Simulation summary

Compound; Symmetry; Case; Method; Calculated VBM–CBM gap [eV]
Fe13Si2; C2/m, no. 12; (001) surface plane, 14.0-Å-thick slab; HSEsol; 0.00
CaGeO3 perovskite; Pnma, no. 62; -; HISS; 4.85
UHg2; P6/mmm; (10-10) surface, 13.2 Å film; PBEsol+SOC; 0.00
SZr3; I-4, no. 82; (100) surface plane, 10.7-Å-thick slab; r²SCAN; 0.00
BaAgBiSe3; P21/m; (010) surface, 4.3 Å film; HSE; 2.39
K2BeO2; P21/c; -; HSEsol; 4.57
AgAsO3; C2/m; -; HISS; 2.69
Ti3In; -; (10-10) film, about 10 Å thick; HSE; 0.00